Simulation summary

r²SCAN run on Rb₄NaGaP₂ [Ibam] finished: heat of formation = -0.39 eV/atom